According to r2SCAN+rVV10 shifted to the HSE06 gap, RbTlCuCl4 (P21/m) has a refractive index at long wavelengths of 1.89, an electronic permittivity of 3.58, a refractive index at 589 nm of 2.24, a birefringence at long wavelengths of 0.173, a birefringence at 589 nm of 0.584 and an onset of direct absorption at 1 per μm of 2.21 eV.
According to r2SCAN shifted to the HSE06 gap, rhombohedral thallium magnesium tin oxide Tl2MgSnO6 (R3, rhombohedral) has a refractive index at long wavelengths of 2.20, an electronic permittivity of 4.86, a refractive index at 589 nm of 2.38, a birefringence at long wavelengths of 0.125, a birefringence at 589 nm of 0.115 and an onset of direct absorption at 1 per μm of 2.38 eV.
According to r2SCAN shifted to the HSE06 gap, Y3MnS6 (Cmc21) has a refractive index at long wavelengths of 2.74, an electronic permittivity of 7.50, a refractive index at 589 nm of 2.43, a birefringence at long wavelengths of 0.432, a birefringence at 589 nm of 0.330 and an onset of direct absorption at 1 per μm of 0.87 eV.
At the r2SCAN+rVV10 shifted to the HSE06 gap level, rhombohedral cesium neodymium promethium selenide Cs4NdPm3Se8 (R-3m, rhombohedral) shows a refractive index at long wavelengths of 2.29, an electronic permittivity of 5.26, a refractive index at 589 nm of 2.46, a birefringence at long wavelengths of 0.090, a birefringence at 589 nm of 0.130 and an onset of direct absorption at 1 per μm of 3.09 eV.
At the r2SCAN shifted to the HSE06 gap level, orthorhombic barium strontium oxide Ba2SrO3 (Immm, orthorhombic) shows a refractive index at long wavelengths of 1.90, an electronic permittivity of 3.60, a refractive index at 589 nm of 1.94, a birefringence at long wavelengths of 0.009, a birefringence at 589 nm of 0.010 and a Abbe number of 29.
According to r2SCAN+rVV10 shifted to the HSE06 gap, tetragonal Cs2GeI2Br2 (I4/mmm, tetragonal) has a refractive index at long wavelengths of 2.22, an electronic permittivity of 4.92, a refractive index at 589 nm of 2.40, a birefringence at long wavelengths of 0.130, a birefringence at 589 nm of 0.206 and an onset of direct absorption at 1 per μm of 1.76 eV.
According to r2SCAN+U shifted to the HSE06 gap, monoclinic lithium nickel iron oxide Li4NiFeO6 (C2, monoclinic) has a refractive index at long wavelengths of 2.44, an electronic permittivity of 5.94, a refractive index at 589 nm of 2.64, a birefringence at long wavelengths of 0.220, a birefringence at 589 nm of 0.289 and an onset of direct absorption at 1 per μm of 2.75 eV.
At the r2SCAN+rVV10 shifted to the HSE06 gap level, trigonal Ta3SeBr4Cl3 (P3m1, trigonal) shows a refractive index at long wavelengths of 2.52, an electronic permittivity of 6.37, a refractive index at 589 nm of 2.30, a birefringence at long wavelengths of 0.370, a birefringence at 589 nm of 0.226 and an onset of direct absorption at 1 per μm of 1.64 eV.
According to r2SCAN+rVV10 shifted to the HSE06 gap, monoclinic PoBr (C2/m, monoclinic) has a refractive index at long wavelengths of 3.37, an electronic permittivity of 11.3, a refractive index at 589 nm of 4.46, a birefringence at long wavelengths of 0.469, a birefringence at 589 nm of 1.009 and an onset of direct absorption at 1 per μm of 1.67 eV.
At the r2SCAN+rVV10 shifted to the HSE06 gap level, trigonal SbSeF (P3m1, trigonal) shows a refractive index at long wavelengths of 2.95, an electronic permittivity of 8.70, a refractive index at 589 nm of 3.28, a birefringence at long wavelengths of 0.165, a birefringence at 589 nm of 0.290 and an onset of direct absorption at 1 per μm of 1.29 eV.
According to r2SCAN+rVV10 shifted to the HSE06 gap, monoclinic C10H18O5 (C2, monoclinic) has a refractive index at long wavelengths of 1.57, an electronic permittivity of 2.46, a refractive index at 589 nm of 1.58, a birefringence at long wavelengths of 0.034, a birefringence at 589 nm of 0.035 and a Abbe number of 76.
At the r2SCAN+rVV10 shifted to the HSE06 gap level, monoclinic BiSI (P21/m, monoclinic) shows a refractive index at long wavelengths of 2.82, an electronic permittivity of 7.94, a refractive index at 589 nm of 3.18, a birefringence at long wavelengths of 0.265, a birefringence at 589 nm of 0.415 and an onset of direct absorption at 1 per μm of 2.51 eV.
According to r2SCAN+rVV10 shifted to the HSE06 gap, orthorhombic rubidium thallium copper oxide RbTl2CuO2 (Pnnm, orthorhombic) has a refractive index at long wavelengths of 2.38, an electronic permittivity of 5.65, a refractive index at 589 nm of 2.57, a birefringence at long wavelengths of 0.163, a birefringence at 589 nm of 0.508 and an onset of direct absorption at 1 per μm of 1.34 eV.
According to r2SCAN shifted to the HSE06 gap, CsLiHgF4 (P21/m) has a refractive index at long wavelengths of 1.58, an electronic permittivity of 2.48, a refractive index at 589 nm of 1.59, a birefringence at long wavelengths of 0.026, a birefringence at 589 nm of 0.027 and a Abbe number of 49.
At the r2SCAN shifted to the HSE06 gap level, Nd2Ru2O7 (Fd-3m) (remark: 4f levels left out) shows a refractive index at long wavelengths of 2.63, an electronic permittivity of 6.92, a refractive index at 589 nm of 3.13, an onset of direct absorption at 1 per μm of 1.78 eV, a computed onset above band gap of 0.22 eV and an onset of direct absorption at 10 per μm of 2.01 eV.
According to r2SCAN+rVV10 shifted to the HSE06 gap, orthorhombic silver scandium aluminum selenide Ag2ScAlSe4 (Pmn21, orthorhombic) has a refractive index at long wavelengths of 2.46, an electronic permittivity of 6.07, a refractive index at 589 nm of 2.65, a birefringence at long wavelengths of 0.086, a birefringence at 589 nm of 0.118 and an onset of direct absorption at 1 per μm of 2.93 eV.
According to r2SCAN+U shifted to the HSE06 gap, tetragonal zinc manganese oxide Zn3MnO4 (I-42m, tetragonal) has a refractive index at long wavelengths of 2.00, an electronic permittivity of 4.00, a refractive index at 589 nm of 2.15, a birefringence at long wavelengths of 0.008, a birefringence at 589 nm of 0.075 and an onset of direct absorption at 1 per μm of 1.80 eV.
At the r2SCAN+rVV10 shifted to the HSE06 gap level, orthorhombic rubidium cobalt selenide Rb2CoSe2 (Ibam, orthorhombic) shows a refractive index at long wavelengths of 1.97, an electronic permittivity of 3.88, a refractive index at 589 nm of 2.05, a birefringence at long wavelengths of 0.151, a birefringence at 589 nm of 0.196 and a Abbe number of 15.
According to r2SCAN+rVV10 shifted to the HSE06 gap, monoclinic calcium silver chloride Ca5AgCl12 (C2/m, monoclinic) has a refractive index at long wavelengths of 1.77, an electronic permittivity of 3.12, a refractive index at 589 nm of 1.90, a birefringence at long wavelengths of 0.151, a birefringence at 589 nm of 0.363 and an onset of direct absorption at 1 per μm of 2.19 eV.
At the r2SCAN+U shifted to the HSE06 gap level, monoclinic strontium cobalt oxide Sr2Co2O5 (C2, monoclinic) shows a refractive index at long wavelengths of 2.07, an electronic permittivity of 4.28, a refractive index at 589 nm of 2.16, a birefringence at long wavelengths of 0.106, a birefringence at 589 nm of 0.128 and a Abbe number of 14.
At the r2SCAN+rVV10 shifted to the HSE06 gap level, trigonal Fr3IBr2 (P-3m1, trigonal) shows a refractive index at long wavelengths of 1.68, an electronic permittivity of 2.83, a refractive index at 589 nm of 1.71, a birefringence at long wavelengths of 0.003, a birefringence at 589 nm of 0.003 and a Abbe number of 31.
According to r2SCAN+rVV10 shifted to the HSE06 gap, MgHg2Se3 (Imm2) has a refractive index at long wavelengths of 2.75, an electronic permittivity of 7.59, a refractive index at 589 nm of 2.91, a birefringence at long wavelengths of 0.068, a birefringence at 589 nm of 0.077 and an onset of direct absorption at 1 per μm of 1.03 eV.
At the r2SCAN+U shifted to the HSE06 gap level, rhombohedral MgTiSn(PO4)3 (R3c, rhombohedral) shows a refractive index at long wavelengths of 1.67, an electronic permittivity of 2.78, a refractive index at 589 nm of 1.69, a birefringence at long wavelengths of 0.016, a birefringence at 589 nm of 0.015 and an onset of direct absorption at 1 per μm of 2.97 eV.
At the r2SCAN shifted to the HSE06 gap level, monoclinic AgAl(SO4)2 (C2/m, monoclinic) shows a refractive index at long wavelengths of 1.63, an electronic permittivity of 2.67, a refractive index at 589 nm of 1.65, a birefringence at long wavelengths of 0.027, a birefringence at 589 nm of 0.028 and a Abbe number of 83.
At the r2SCAN shifted to the HSE06 gap level, rhombohedral barium titanium niobium oxide Ba7Ti2Nb4O21 (R-3m, rhombohedral) shows a refractive index at long wavelengths of 2.15, an electronic permittivity of 4.62, a refractive index at 589 nm of 2.21, a birefringence at long wavelengths of 0.102, a birefringence at 589 nm of 0.113 and a Abbe number of 26.
At the r2SCAN shifted to the HSE06 gap level, tetragonal Cu3PS4 (I-42m, tetragonal) shows a refractive index at long wavelengths of 2.83, an electronic permittivity of 8.00, a refractive index at 589 nm of 3.17, a birefringence at long wavelengths of 0.031, a birefringence at 589 nm of 0.027 and an onset of direct absorption at 1 per μm of 2.38 eV.
According to r2SCAN shifted to the HSE06 gap, rhombohedral thorium magnesium iridium hydride ThMgIr2H6 (R-3m, rhombohedral) has a refractive index at long wavelengths of 3.57, an electronic permittivity of 12.8, a refractive index at 589 nm of 4.82, a birefringence at long wavelengths of 0.102, a birefringence at 589 nm of 0.682 and an onset of direct absorption at 1 per μm of 1.94 eV.
According to r2SCAN+rVV10 shifted to the HSE06 gap, monoclinic CsSbBr6 (C2/m, monoclinic) has a refractive index at long wavelengths of 2.02, an electronic permittivity of 4.08, a refractive index at 589 nm of 2.35, a birefringence at long wavelengths of 0.084, a birefringence at 589 nm of 0.165 and an onset of direct absorption at 1 per μm of 1.81 eV.
At the r2SCAN+U shifted to the HSE06 gap level, rhombohedral Co3TeO6 (R3, rhombohedral) shows a refractive index at long wavelengths of 2.06, an electronic permittivity of 4.23, a refractive index at 589 nm of 2.12, a birefringence at long wavelengths of 0.045, a birefringence at 589 nm of 0.050 and an onset of direct absorption at 1 per μm of 3.35 eV.
At the r2SCAN+rVV10 shifted to the HSE06 gap level, triclinic C28H16Br4N4 (P-1, triclinic) shows a refractive index at long wavelengths of 2.06, an electronic permittivity of 4.24, a refractive index at 589 nm of 2.23, a birefringence at long wavelengths of 0.632, a birefringence at 589 nm of 0.822 and a Abbe number of 6.0.
According to r2SCAN shifted to the HSE06 gap, orthorhombic Ba2YCu3O6F (Pmmm, orthorhombic) has a refractive index at long wavelengths of 2.33, an electronic permittivity of 5.41, a refractive index at 589 nm of 2.57, a birefringence at long wavelengths of 0.394, a birefringence at 589 nm of 0.603 and an onset of direct absorption at 1 per μm of 3.03 eV.
According to r2SCAN shifted to the HSE06 gap+SOC, trigonal Cs3At2Br (P-3m1, trigonal) has a refractive index at long wavelengths of 1.75, an electronic permittivity of 3.08, a refractive index at 589 nm of 1.81, a birefringence at long wavelengths of 0.006, a birefringence at 589 nm of 0.006 and a Abbe number of 18.